Computed values

crystal; space group; case; theory; remark; result
molybdenum; Im3̄m, no. 229; bromine at an interstitial site, another low site, Br next to 8 Mo, 1.76 Å from the nearest ideal Mo site; r2SCAN meta-GGA; rough, from a coarse k-mesh; relaxation volume ΔV_rel 25.2 Å³
process CH₂OH(g) + e⁻ → HCHO(g) + H⁺(g) + 2e⁻; -; parent molecule: hydroxymethyl radical; B2GP-PLYP-D3(BJ)//ωB97X-D3(BJ); not checked against measurements; Eth (thermochemical, 0 K) 14.77 eV
gaseous P(O)H2⁺; -; singlet, cation of: dihydridooxophosphorus; ωB97X-D3(BJ); -; "Hirshfeld charge on P 0.85 e; Hirshfeld charge on O -0.13 e; Hirshfeld (stockholder) charge of each H atom 0.14 e"
amorphous phase of In-Ga-Zn-O with 1:3:6 cation stoichiometry; -; "Zn atom (neighbours O at 1.93, 1.98, 2.02 and 2.19 Å; H at 1.80 Å; nearest metal Zn at 2.85 Å; 1.8 Å from the defect) at interstitial H (charge 0; as H on metal; nearest metals Zn at 1.8 Å, Zn at 1.8 Å, Ga at 2.4 Å, Ga at 2.7 Å and Zn at 3.0 Å)"; HSE06 on r2SCAN geometries; "a learned potential made the glass; the structure isn't a minimum in HSE06; the isotropic part lacks core polarization; this form is never the stable one in HSE06"; "contact hyperfine coupling to the Zn-67 nucleus -34.8 MHz; principal ⁶⁷Zn HFCC (smallest in magnitude) -22.6 MHz; ⁶⁷Zn hyperfine tensor eigenvalue of second-largest magnitude -38.3 MHz; principal value of A(⁶⁷Zn) with the largest magnitude -43.6 MHz"
wz-GaN:Li,Zr with 4.17% Li and 8.33% Zr as percentages of all cation sites; -; stress-free, one quasi-random Ga42Zr4Li2N48 cell, single domain; HSE06 hybrid DFT; not checked against measurements; "stiffness matrix element C11 320 GPa; stiffness matrix element C12 127 GPa; stiffness matrix element C13 103 GPa; stiffness matrix element C33 328 GPa; stiffness matrix element C44 88 GPa"
diamond cubic silicon; -; substitutional carbon, neutral, 1e20 defects/cm³; r2SCAN + T-matrix and Boltzmann transport; this method missed its lab check; "mean defect-induced phonon scattering rate at 1 THz 0.020 ns⁻¹; mean defect-induced phonon scattering rate at 1.5 THz 0.12 ns⁻¹; mean defect-induced phonon scattering rate at 2 THz 0.43 ns⁻¹; mean defect-induced phonon scattering rate at 3 THz 4.0 ns⁻¹; mean defect-induced phonon scattering rate at 4 THz 31 ns⁻¹; mean defect-induced phonon scattering rate at 6 THz 120 ns⁻¹"
SiBr₂Cl₂* → SiBrCl₂* + Br* on C49 TiSi₂(021) (Si-terminated, a < c < b setting); -; -; r2SCAN+rVV10//rev-vdW-DF2; "the same calculation in rev-vdW-DF2 missed its lab check; the saddle is mainly another motion than the bond's breaking"; "intrinsic activation energy of the surface step, from the adsorbed reactant 0.59 eV; transition-state energy referenced to the vapor-phase reactant 0.18 eV"
Ta(C₂H₅)F₄_ads → Ta(C₂H₄)F₄_ads + H_ads on aluminum-terminated Al₃Ta(110); -; -; rev-vdW-DF2; this method puts whole depositions too far uphill; energy change of the surface reaction, each species adsorbed on its own 0.28 eV